DFT results

Task: estimate the PBEsol+SOC result for the lanthanum copper germanide LaCuGe [P-6m2, hexagonal].
Answer: calculated VBM–CBM gap 0.00 eV

Task: estimate the HISS result for the molybdenum manganese arsenide MoMnAs [F-43m, cubic].
Answer: calculated VBM–CBM gap 0.55 eV

Task: estimate the HSE06 hybrid DFT result for Ti8SnGeN4O2 [Imm2, orthorhombic] (-2.4% biaxial strain in the (001) plane).
Answer: calculated VBM–CBM gap 0.00 eV

Task: estimate the HSE06+D3(BJ) result for SnH3Br [Pmn2_1, orthorhombic].
Answer: calculated VBM–CBM gap 4.83 eV

Q: What does WC give for the indium yttrium aluminum nitride InYAl2N4 [P3m1, trigonal] (+3% biaxial strain in the (0001) plane)?
A: The calculated VBM–CBM gap is 1.30 eV.

Q: What does r2SCAN-L give for AlGa4PAs4 [R3m, rhombohedral]?
A: The calculated VBM–CBM gap is 1.11 eV.

Task: estimate the GGA-PBEsol result for the lead magnesium zinc sulfide Pb2MgZnS4 [Pmmm, orthorhombic] (on the lattice of Pb2MgZnSe4).
Answer: calculated VBM–CBM gap 0.00 eV

Task: estimate the SCAN+rVV10 result for the indium gallium magnesium selenide InGaMgSe4 [R3m, rhombohedral].
Answer: calculated VBM–CBM gap 0.22 eV

Task: estimate the HSE06 hybrid DFT result for the barium magnesium copper phosphide BaMgCu2P2 [P-3m1, trigonal] (+3% biaxial strain in the (10-10) plane).
Answer: calculated VBM–CBM gap 0.00 eV

Task: estimate the optB86b-vdW result for V4SiSe8 [F-43m, cubic].
Answer: calculated VBM–CBM gap 0.00 eV

Task: estimate the rev-vdW-DF2 result for the Mg-Pt-Au compound Mg2Pt9Au [P4/mmm, tetragonal].
Answer: calculated VBM–CBM gap 0.00 eV

Task: estimate the rev-vdW-DF2 result for HfTaSnS6 [P3m1] (on the lattice of HfTaSnSe6).
Answer: calculated VBM–CBM gap 0.00 eV

Q: What does HSE06 hybrid DFT give for CoIn [C2/m]?
A: The calculated VBM–CBM gap is 0.00 eV.

Task: estimate the DSH result for the lithium hafnium zirconium nitride Li2HfZr3N6 [Cm, monoclinic].
Answer: calculated VBM–CBM gap 3.08 eV

Task: estimate the HSE06 hybrid DFT result for calcium peroxide [I4/mmm, tetragonal] (at 4 GPa).
Answer: calculated VBM–CBM gap 4.92 eV

Q: What does PBEsol+DMFT give for Zr2CoN2 [I4/mmm]?
A: The calculated VBM–CBM gap is 0.00 eV.

Task: estimate the HSE06 hybrid DFT result for the Fe-Pt-Ni compound Fe3PtNi4 [C2/m, monoclinic] (-1.5% biaxial strain in the (010) plane).
Answer: calculated VBM–CBM gap 0.00 eV

Task: estimate the HSE06+D3(BJ) result for the aluminum selenide AlSe2 [P1, triclinic].
Answer: calculated VBM–CBM gap 1.99 eV

Q: What does r2SCAN+rVV10 give for montroydite (HgO) [Pnma] (-0.75% uniaxial strain along [100])?
A: The calculated VBM–CBM gap is 1.35 eV.
Experimentally, unstrained HgO (Pnma) has a band gap of 2.2 eV.

Q: What does HSE06 hybrid DFT give for Ga5P2AsSb2 [I-4m2, tetragonal]?
A: The calculated VBM–CBM gap is 1.05 eV.

Q: What does rev-vdW-DF2 give for CdI2-type silicon disulfide [P-3m1, trigonal]?
A: The calculated VBM–CBM gap is 1.31 eV.

Task: estimate the GGA-PBEsol result for K2BaMnV2O8 [P-3m1, trigonal] (+2% biaxial strain in the (11-20) plane, other dimensions held).
Answer: calculated VBM–CBM gap 1.41 eV

Task: estimate the DFT-LDA result for ScInGaCrO6 [R3, rhombohedral].
Answer: calculated VBM–CBM gap 1.10 eV

Q: What does GGA-PBEsol give for the Ca-Sn-Bi compound CaSn2Bi2 [R-3m, rhombohedral] (-3% biaxial strain in the (10-10) plane, other dimensions held)?
A: The calculated VBM–CBM gap is 0.00 eV.